First-principles data

We ran LAK on ordered VSi0.25Ge0.75 (R3) and found that its average DOS within approximately ±0.4 eV of the Fermi level is 0.539 states/eV per atom. We ran HISS on NbTaV (Imma) and found that its average DOS within approximately ±0.4 eV of the Fermi level is 0.827 states/eV per atom and its highest phonon frequency at q = 0 for the cell used in the calculation is 309.2 cm⁻¹. When CoNiGa2Ge2 (P-4m2) is calculated with WC, the average DOS within approximately ±0.4 eV of the Fermi level is 0.576 states/eV per atom. When NaTlFe2S4 (Cm) is calculated with AM05 (remark: not the ground state; doubtful), the average DOS within approximately ±0.4 eV of the Fermi level is 0.753 states/eV per atom. When Nb2PtAl3 (P63/mmc) (lattice parameters set to Nb2NiAl3 values) is calculated with DFT-HSE06, the average DOS within approximately ±0.4 eV of the Fermi level is 0.278 states/eV per atom. When SrZnInCdGa (C2) is calculated with DFT-r2SCAN, the average DOS within approximately ±0.4 eV of the Fermi level is 0.398 states/eV per atom, the highest phonon frequency at q = 0 for the cell used in the calculation is 190.8 cm⁻¹ and the E_mix (ref. SrZnInGa2 and SrZnInCd2, both Imm2) is 36.34 meV atom⁻¹. We ran r2SCAN+SOC on Zr8Pt2AgAu (I4/mmm) (-2.4% biaxial strain in the (100) plane) and found that its average DOS within approximately ±0.4 eV of the Fermi level is 0.602 states/eV per atom. We ran DFT-PBEsol on Cu2CoHfSe4 (I-42m) and found that its average DOS within approximately ±0.4 eV of the Fermi level is 0.487 states/eV per atom and its maximum atom-resolved spin moment is 1.975 Bohr magnetons. When Hf3InN (Cmcm) is calculated with HSE12, the average DOS within approximately ±0.4 eV of the Fermi level is 0.334 states/eV per atom. When MoRh (Cmmm) is calculated with DFT-HSE06, the average DOS within approximately ±0.4 eV of the Fermi level is 0.433 states/eV per atom. We ran DFT-PBEsol on 9R-BaRuO3 (R-3m) (-1.6% uniaxial strain along [0001]) and found that its average DOS within approximately ±0.4 eV of the Fermi level is 0.600 states/eV per atom, its strain energy is 2.351 meV atom⁻¹ and its uniaxial stress (tension positive) is -3.456 GPa. When Sc3ZnO (Pm-3m) is calculated with DFT-PBEsol, the average DOS within approximately ±0.4 eV of the Fermi level is 0.479 states/eV per atom.